DFT results

monoclinic Li2ThSe3 (C2/m, no. 12) by rev-vdW-DF2 → density 5.67 g/cm³, energy above competing phases 23 meV/atom
K2LaIO6 (Fm-3m) by r2SCAN+rVV10 → density 4.81 g/cm³, cohesive energy 4.38 eV/atom
monoclinic CaTiF5 (C2/c, no. 15) by r²SCAN → density 2.91 g/cm³, energy above competing phases 2 meV/atom, cohesive energy 5.50 eV/atom
CaO by r²SCAN → density 3.38 g/cm³ [experiment: density = 3.32 g/cm³ (293 K, approximate)]
CuAs2O4 (P42/mbc) by r2SCAN+rVV10 → density 4.56 g/cm³, energy above competing phases -1 meV/atom, cohesive energy 4.25 eV/atom [experiment: density = 4.49 g/cm³ (trippkeite, single crystal)]
orthorhombic LiSmO2 (Pnma, no. 62) by GGA-PBE → density 5.78 g/cm³, energy above competing phases 4 meV/atom [experiment: LiSmO2 (δ, P21/c): density = 6.64 g/cm³ (powder, from unit cell)]
triclinic FeTiO3 (P-1, no. 2) by r2SCAN+U → density 4.74 g/cm³, energy above competing phases -15 meV/atom [experiment: FeTiO3 (R-3): density = 4.72 g/cm³]
rhombohedral Pa2O4S (R-3m, no. 166) by r²SCAN → density 9.65 g/cm³, energy above competing phases -12 meV/atom, cohesive energy 7.31 eV/atom
monoclinic Li3B5O9 (C2, no. 5) by r²SCAN → density 1.77 g/cm³, energy above competing phases 72 meV/atom, cohesive energy 6.11 eV/atom
tetragonal Na3AgCdOF4 (P4mm, no. 99) by r²SCAN → density 4.89 g/cm³, energy above competing phases 63 meV/atom, cohesive energy 3.58 eV/atom
rhombohedral CrCl3 (R-3, no. 148) by r2SCAN+U+rVV10 → density 2.96 g/cm³, energy above competing phases -293 meV/atom [experiment: CrCl3 (hexagonal): density = 2.87 g/cm³ (298 K)]
ScPt2Sn (Fm-3m) by r²SCAN → density 12.98 g/cm³, energy above competing phases 97 meV/atom, cohesive energy 5.59 eV/atom, states at Fermi level 0.47 per eV per atom